Relaxed structures from a DFT study of interstitial O near the interface of SiO2 on Si(111)

They can include metastable forms and reference structures, such as a clean host or a free molecule. Learned potentials proposed many of the starting structures, and made any amorphous part.

A periodic cell (H12O171Si364, charge -1, net moment 1 μB), relaxed in HSE06:
547
Lattice="11.5491 13.3358 0 -11.5491 13.3358 0 -0.2515 0.7446 30.4363" pbc="T T T"
Si -2.002 3.62 0.558
Si -1.999 16.934 0.572
Si -0.118 0.274 0.727
Si 0.028 6.894 0.731
Si 3.757 6.927 0.733
Si -1.956 10.246 0.701
Si -5.95 10.325 0.702
Si 1.851 10.27 0.748
Si 5.593 10.323 0.698
Si -3.919 13.511 0.7
Si 7.6 13.537 0.666
Si -0.097 13.598 0.721
Si 0.026 20.225 0.727
Si 3.747 20.257 0.736
Si -1.981 23.572 0.68
Si 1.844 23.607 0.742
Si 1.949 3.431 0.759
Si -7.782 13.702 0.824
Si 3.786 13.725 0.812
Si 1.953 16.778 0.765
Si -5.873 16.922 0.834
Si 5.674 16.93 0.841
Si -3.926 6.849 0.852
Si -3.929 20.183 0.854
Si -3.96 9.162 1.36
Si 7.578 9.158 1.369
Si -3.899 15.785 1.407
Si 7.652 15.799 1.403
Si -0.096 2.501 1.464
Si 1.898 5.708 1.475
Si -1.935 5.8 1.491
Si -7.801 9.142 1.526
Si -0.052 9.125 1.512
Si 3.75 9.141 1.537
Si -9.71 12.508 1.474
Si -5.874 12.51 1.526
Si -1.989 12.455 1.517
Si 1.861 12.513 1.464
Si 5.673 12.512 1.521
Si 9.533 12.456 1.478
Si -0.086 15.826 1.461
Si 1.892 19.048 1.491
Si -1.936 19.127 1.481
Si -0.064 22.461 1.492
Si -5.885 19.144 1.581
Si 5.663 19.153 1.581
Si -7.726 15.827 1.764
Si 3.823 15.836 1.776
Si -0.081 2.492 3.834
Si -1.962 5.8 3.844
Si 1.872 5.77 3.842
Si -3.933 9.156 3.76
Si 7.611 9.155 3.765
Si -9.707 12.492 3.837
Si 1.851 12.495 3.832
Si 9.542 12.474 3.833
Si -3.903 15.801 3.792
Si -0.077 15.823 3.833
Si 7.648 15.808 3.791
Si -1.963 19.132 3.836
Si -0.076 22.472 3.841
Si -7.777 9.147 3.87
Si -0.07 9.135 3.857
Si 3.773 9.147 3.877
Si -5.859 12.491 3.873
Si -1.994 12.472 3.86
Si 5.689 12.494 3.87
Si 1.869 19.108 3.852
Si -5.866 19.154 3.911
Si 5.684 19.159 3.913
Si -7.758 15.819 4.051
Si 3.791 15.825 4.061
Si -3.908 4.698 4.601
Si -2.015 8.039 4.601
Si 1.853 8.007 4.619
Si -5.836 8.059 4.638
Si 5.711 8.053 4.638
Si -7.787 11.377 4.642
Si -3.928 11.359 4.615
Si -0.065 11.367 4.626
Si 3.763 11.379 4.645
Si 7.62 11.36 4.61
Si -1.993 14.702 4.623
Si 9.554 14.7 4.616
Si -3.907 18.029 4.597
Si 1.849 21.349 4.614
Si -2.015 21.371 4.594
Si -0.078 24.703 4.615
Si -0.056 4.696 4.652
Si 3.778 4.718 4.726
Si -9.724 14.698 4.668
Si -5.804 14.699 4.678
Si 1.827 14.698 4.673
Si 5.747 14.702 4.677
Si -0.06 18.028 4.651
Si 3.779 18.06 4.731
Si -3.91 4.711 6.96
Si -0.062 4.707 6.998
Si 3.779 4.716 7.05
Si -2.006 8.042 6.971
Si 1.854 8.026 6.97
Si -5.836 8.059 6.994
Si 5.711 8.053 6.99
Si -7.778 11.379 6.998
Si -3.921 11.364 6.973
Si -0.076 11.374 6.977
Si 3.768 11.38 6.999
Si 7.629 11.365 6.968
Si -9.716 14.699 7.02
Si -5.822 14.7 7.018
Si -1.998 14.709 6.98
Si 1.832 14.7 7.024
Si 5.728 14.702 7.018
Si 9.552 14.707 6.975
Si -3.91 18.044 6.955
Si -0.065 18.041 6.996
Si -2.005 21.376 6.964
Si 1.854 21.366 6.966
Si -0.078 24.709 6.969
Si 3.78 18.057 7.055
Si 1.841 23.589 7.748
Si -0.091 0.249 7.786
Si -1.995 3.598 7.752
Si 1.851 3.592 7.792
Si -3.922 6.931 7.775
Si -0.073 6.936 7.76
Si 3.783 6.944 7.778
Si -5.845 10.278 7.783
Si -1.996 10.263 7.768
Si 1.839 10.251 7.751
Si 5.704 10.275 7.77
Si -7.768 13.603 7.788
Si -3.907 13.58 7.776
Si -0.093 13.587 7.79
Si 3.78 13.605 7.787
Si 7.644 13.58 7.772
Si -5.822 16.934 7.76
Si -1.997 16.934 7.755
Si 1.85 16.931 7.791
Si 5.726 16.937 7.764
Si -3.921 20.263 7.767
Si -0.071 20.271 7.755
Si 3.784 20.286 7.781
Si -1.994 23.598 7.761
Si -1.996 3.61 10.099
Si 1.853 3.6 10.136
Si -3.923 6.94 10.14
Si -0.062 6.942 10.117
Si 3.783 6.938 10.12
Si -5.842 10.285 10.139
Si -1.997 10.275 10.131
Si 1.827 10.252 10.099
Si 5.705 10.278 10.121
Si -3.918 13.589 10.124
Si -0.101 13.593 10.143
Si 3.777 13.611 10.149
Si 7.633 13.586 10.117
Si 11.454 13.589 10.14
Si -5.816 16.938 10.101
Si -1.998 16.946 10.102
Si 1.851 16.94 10.135
Si 5.732 16.942 10.105
Si -3.923 20.272 10.13
Si -0.057 20.278 10.112
Si 3.785 20.28 10.125
Si -1.989 23.609 10.121
Si 1.838 23.589 10.098
Si -7.769 13.61 10.151
Si -0.087 2.49 10.884
Si -1.982 5.835 10.888
Si 1.864 5.824 10.909
Si -7.776 9.169 10.882
Si -3.914 9.172 10.921
Si -0.09 9.151 10.938
Si 3.765 9.166 10.862
Si -9.706 12.469 10.879
Si -5.839 12.502 10.945
Si 1.836 12.47 10.874
Si 5.708 12.494 10.923
Si -3.902 15.811 10.889
Si -0.088 15.83 10.885
Si 7.649 15.81 10.88
Si -7.743 15.859 10.889
Si 3.802 15.862 10.886
Si -5.853 19.147 10.905
Si -1.98 19.173 10.88
Si 1.868 19.164 10.913
Si 5.696 19.152 10.914
Si -3.911 22.507 10.896
Si -0.078 22.487 10.927
Si -2.022 12.488 10.96
Si 9.531 12.486 10.95
Si -0.084 2.495 13.224
Si -1.963 5.843 13.234
Si 3.754 9.169 13.193
Si -9.715 12.46 13.221
Si 1.822 12.46 13.214
Si -3.889 15.817 13.236
Si -0.085 15.839 13.225
Si 7.66 15.81 13.224
Si -7.727 15.894 13.233
Si 3.815 15.895 13.23
Si -1.961 19.185 13.223
Si -3.907 22.515 13.248
Si 3.77 22.509 13.22
Si 1.875 5.826 13.266
Si -0.108 9.147 13.309
Si -3.91 9.181 13.28
Si -5.843 12.52 13.313
Si -2.05 12.505 13.33
Si 5.702 12.501 13.282
Si 9.504 12.499 13.318
Si -5.86 19.14 13.261
Si 5.69 19.144 13.273
Si 1.882 19.168 13.273
Si -0.086 22.485 13.295
Si -9.658 14.723 13.828
Si 1.884 14.723 13.827
Si -3.881 4.707 13.929
Si 5.693 8.062 13.899
Si -3.877 18.051 13.931
Si -0.05 4.709 14.023
Si -5.851 8.057 13.952
Si 1.858 8.052 14.025
Si -7.776 11.38 14.024
Si 3.76 11.375 13.996
Si 5.715 14.753 14.007
Si -0.049 18.056 14.019
Si 1.875 21.39 14.044
Si -0.116 24.72 14.044
Si -2.037 8.026 14.134
Si -0.126 11.387 14.054
Si -1.978 14.742 14.113
Si 9.568 14.734 14.105
Si -5.83 14.774 14.058
Si -2.019 21.377 14.096
Si -3.961 11.373 14.181
Si 7.59 11.364 14.152
Si -7.78 18.078 14.178
Si 3.773 18.079 14.188
Si -9.621 14.697 16.108
Si 1.922 14.703 16.108
Si 5.693 8.062 16.2
Si -3.841 18.042 16.242
Si 7.695 18.007 16.241
Si -5.85 8.058 16.27
Si 3.722 11.365 16.333
Si 5.707 14.765 16.347
Si -0.015 4.713 16.37
Si 1.867 8.06 16.369
Si -7.803 11.381 16.369
Si -0.191 11.383 16.407
Si -5.83 14.827 16.413
Si -0.014 18.074 16.365
Si 1.89 21.402 16.396
Si -0.177 24.717 16.394
Si -2.068 7.961 16.531
Si -1.948 14.775 16.504
Si 9.588 14.754 16.495
Si -2.038 21.336 16.478
Si 7.536 11.338 16.558
Si -4.007 11.361 16.596
Si -7.789 18.093 16.619
Si 3.774 18.091 16.638
Si -11.491 13.635 17.02
Si -7.745 13.625 17.033
Si 0.062 13.643 17.043
Si 3.791 13.6 17.004
Si 1.751 10.298 17.064
Si 7.592 13.637 17.138
Si 1.816 16.805 17.147
Si 5.806 16.992 17.149
Si -4.051 20.209 17.08
Si 1.771 23.646 17.076
Si 1.82 3.45 17.162
Si -1.932 3.687 17.234
Si -4.091 6.8 17.157
Si -0.032 6.931 17.156
Si 3.846 7.081 17.24
Si 5.541 10.171 17.215
Si -3.941 13.675 17.168
Si -1.925 17.048 17.241
Si -5.734 17.091 17.202
Si -0.027 20.294 17.156
Si -5.988 10.18 17.267
Si -2.072 10.187 17.305
Si 3.857 20.417 17.313
Si -2.061 23.541 17.285
H 3.739 13.629 18.483
H -7.837 13.653 18.511
O -11.036 13.778 18.598
O 0.549 13.802 18.618
O -4.516 20.012 18.644
O 1.534 2.955 18.725
O -4.617 6.463 18.708
O 1.617 10.344 18.69
O 1.524 16.335 18.719
O 1.653 23.688 18.704
O 4.108 7.501 18.82
O 5.216 9.885 18.815
O 7.367 13.797 18.761
O -4.111 13.868 18.791
O 6.165 17.212 18.753
O -5.388 17.471 18.76
O -1.814 3.913 18.872
O -6.287 9.878 18.881
O -1.784 17.269 18.873
O 4.134 20.824 18.914
O -2.019 23.358 18.931
O -2.038 9.989 18.951
Si 0.167 6.841 19.489
Si -10.399 14.935 19.535
Si 1.195 14.971 19.533
Si 0.258 20.187 19.48
Si 6.586 18.503 19.649
Si -4.942 18.778 19.654
Si 4.524 8.756 19.792
H 1.373 19.259 19.778
H 1.21 5.875 19.898
Si -7.006 8.773 19.855
O -1.299 6.287 20.009
O 0.571 8.323 20.05
Si 1.6 9.582 20.108
O 7.885 11.636 20.145
O -3.603 11.692 20.126
Si 7.978 13.242 20.132
O -1.137 19.58 20.084
O 0.645 21.66 20.091
Si 1.623 22.959 20.134
Si -2.002 4.829 20.21
Si -3.535 13.301 20.172
O 9.515 13.691 20.249
O 2.539 14.433 20.249
Si -1.984 18.19 20.21
O -2.009 13.773 20.346
O -9.123 14.314 20.291
Si -2.667 10.404 20.382
O -3.549 18.428 20.397
Si -2.673 23.712 20.37
O -3.598 4.899 20.468
O 3.124 9.215 20.453
O 3.153 22.606 20.512
O 0.026 1.897 20.648
O -6.083 19.259 20.649
O 0.126 15.229 20.706
O 5.328 18.701 20.662
O -3.529 22.515 21.014
O -6.026 8.528 21.142
O 5.509 8.601 21.062
O -3.571 9.257 21.063
O 1.11 10.659 21.192
O -6.759 17.26 21.228
O 1.093 24.044 21.192
O -1.503 10.728 21.429
O -4.365 13.861 21.394
O 7.205 13.876 21.365
Si -0.904 14.213 21.428
Si 10.548 14.216 21.368
O -1.518 24.07 21.422
O -1.345 4.2 21.527
O -6.88 14.533 21.502
O 4.753 14.697 21.546
O -1.467 17.46 21.536
Si -8.457 14.707 21.705
Si 3.158 14.783 21.69
O -0.141 12.89 21.938
Si 6.738 9.049 22.003
Si -0.116 11.281 22.01
Si -0.146 24.656 22.01
O -0.221 26.268 21.957
Si -4.84 9.175 22.065
O -8.947 16.193 22.104
O 2.711 16.276 22.136
Si -6.482 18.536 22.228
Si 5.194 18.816 22.271
Si -5.565 14.244 22.368
Si 6.018 14.165 22.38
O 9.807 15.115 22.5
O 1.464 7.165 22.589
O -5.231 10.632 22.645
O 1.397 20.104 22.563
O -4.92 6.077 22.68
O 3.909 6.322 22.711
O 6.444 10.47 22.722
O -1.516 15.078 22.651
Si -1.179 3.276 22.835
O 2.631 13.755 22.831
O -4.962 18.94 22.779
O 3.94 19.735 22.758
O -8.947 13.725 22.909
Si -1.142 16.649 22.876
H 0.572 20.434 22.918
H 0.733 7.588 23.04
O 5.142 17.396 23.039
O 5.604 12.847 23.174
O 0.41 16.779 23.221
O -4.467 21.421 23.25
O 0.325 3.068 23.286
O -5.082 15.462 23.27
O -4.447 8.388 23.446
O -5.888 13.021 23.351
Si 1.892 3.334 23.476
Si 2.525 6.364 23.529
O 0.027 10.802 23.532
O 6.525 15.244 23.454
Si 1.966 16.702 23.517
O 0.021 24.189 23.534
O -6.728 17.502 23.619
Si 2.547 19.641 23.604
O 2.044 4.862 23.841
Si 6.081 11.498 23.89
Si -5.487 11.591 23.917
Si -4.594 19.963 23.93
Si -4.531 6.877 24.009
O -1.887 3.991 24.085
O 2.447 18.111 24.081
Si 5.967 16.572 24.151
O -1.875 17.242 24.161
Si -5.656 16.552 24.303
Si 2.266 14.009 24.395
Si -9.274 14.08 24.461
O -3.144 6.295 24.633
O 2.309 15.599 24.646
O -3.181 19.51 24.627
O 0.763 13.538 24.686
O -9.149 15.678 24.658
O 4.844 11.027 24.81
O -6.726 11.089 24.817
O -10.793 13.664 24.773
O 7.211 17.346 24.799
Si 0.741 10.536 24.943
O 2.314 10.868 24.94
O -4.199 11.732 24.904
O 7.335 11.784 24.884
H -1.684 13.072 24.918
H 9.865 13.112 24.882
Si -2.92 4.727 25.048
O 2.4 7.044 25.028
O -4.329 17.201 24.969
O 2.355 20.464 24.995
Si 0.725 23.928 24.951
O 2.302 24.236 24.956
Si -2.939 17.972 25.105
O -5.768 19.93 25.066
O 5.797 19.949 25.061
O 0.633 8.967 25.253
O 3.334 13.231 25.322
O 0.594 22.365 25.284
O -8.248 13.271 25.412
O 4.975 16.226 25.376
Si 3.564 11.647 25.57
Si -8.005 11.687 25.599
O -6.396 15.848 25.57
Si -0.423 13.007 25.651
Si -0.448 26.403 25.661
O 0.01 11.481 26.032
O -0.001 24.879 26.034
Si 1.506 7.876 26.072
Si 1.464 21.266 26.078
Si -4.026 11.977 26.495
Si 7.539 11.993 26.474
O -2.46 4.619 26.597
O -2.418 17.924 26.643
Si -5.835 19.541 26.627
Si 5.736 19.608 26.646
O 8.935 11.302 26.917
O -4.108 13.539 26.891
O 7.532 13.557 26.864
Si 5.078 16.604 26.94
O 0.339 20.466 26.95
O 0.355 7.123 26.963
O -2.611 11.335 26.959
O -0.534 13.899 26.982
O 10.902 13.92 27.009
Si -6.438 16.485 27.041
O -5.829 17.981 27.025
O 5.807 18.049 27.05
O -4.516 7.045 27.172
O 2.487 8.559 27.169
O -7.791 11.437 27.189
O 3.765 11.447 27.168
O -4.505 20.236 27.194
O 2.468 21.906 27.178
O 4.381 6.776 27.309
O -5.187 11.216 27.289
O 6.365 11.285 27.295
O 4.364 20.13 27.28
O 3.635 16.672 27.634
O 5.904 15.462 27.711
O -7.92 16.572 27.652
O -0.628 3.125 27.804
O -0.914 9.373 27.784
O -0.579 16.434 27.832
O -0.93 22.693 27.796
Si -2.129 3.708 27.896
O -10.013 15.061 27.945
O -3.01 15.675 27.852
O 8.461 15.765 27.862
Si -2.094 16.989 27.914
Si 3.776 8.072 28.015
O 4.897 9.227 28.008
Si -6.544 10.823 28.019
Si 5.012 10.832 28.003
Si -4.224 14.66 28.048
Si 7.288 14.694 27.978
O 1.601 15.073 27.959
O -5.588 15.505 28.003
Si 3.747 21.406 28.029
Si -0.061 1.631 28.068
O -2.072 7.052 28.069
Si -0.632 7.788 28.062
O -6.681 9.219 28.06
Si -2.224 10.275 28.112
Si 0.003 14.944 28.069
O -2.072 20.361 28.108
Si -0.644 21.109 28.073
Si -2.263 23.574 28.077
O -3.498 22.527 28.169
Si -3.563 7.63 28.297
O -3.462 9.239 28.271
Si -3.581 20.917 28.277
Si -8.89 15.909 28.731
Si 2.701 15.963 28.729
O -2.3 4.445 29.336
O -2.295 17.721 29.353
O -0.48 1.085 29.527
O -0.005 7.623 29.536
O 3.386 7.716 29.533
O -2.042 11.075 29.498
O -6.487 11.347 29.537
O 5.046 11.328 29.532
O -4.138 13.983 29.511
O 7.279 14.074 29.467
O -0.427 14.371 29.517
O 0.016 20.945 29.533
O 3.359 21.002 29.533
O -2.126 24.373 29.472
O 1.96 3.759 29.61
O 1.984 17.131 29.613
O -4.238 7.216 29.688
H 1.612 10.979 29.693
O -8.088 14.844 29.66
O 3.537 14.918 29.654
O -4.251 20.576 29.691
H 1.611 24.328 29.688
H -6.288 17.693 29.793
H 5.258 17.688 29.798
